{"formula": "O transfer from adsorbed cyclo[CH(O)CH₂CH₂CHCHCH] to the Ru(0001) surface to form adsorbed chd", "case": "chd: 1,3-cyclohexadiene", "xc": "harmonic transition-state theory on optB88-vdW//rev-vdW-DF2", "remark": "the same calculation in rev-vdW-DF2 missed its lab check on barriers", "log10 of the forward rate coefficient in s⁻¹ at 200 °C": 7.8, "log10 of the forward rate coefficient in s⁻¹ at 300 °C": 8.8, "log10 of the forward rate coefficient in s⁻¹ at 400 °C": 9.6, "log10 of the reverse reaction rate per site in s⁻¹ at unit coverages and 300 °C": 1.1}
{"formula": "reaction Mo(Cp)* + O* → Mo* + cyclo[CH(O)CHCHCHCH]* on Mo(321)", "xc": "harmonic transition-state theory on optB88-vdW//rev-vdW-DF2", "remark": "the same calculation in rev-vdW-DF2 missed its lab check on barriers; only an estimate, as no saddle converged", "log10 of the forward rate constant in s⁻¹ at 200 °C, per site at unit coverages": -11.1, "log10 of the forward rate constant in s⁻¹ at 300 °C, per site at unit coverages": -6.7, "log10 of the forward rate constant in s⁻¹ at 400 °C, per site at unit coverages": -3.6, "log10 of the reverse reaction rate per site in s⁻¹ at unit coverages and 300 °C": 8.4}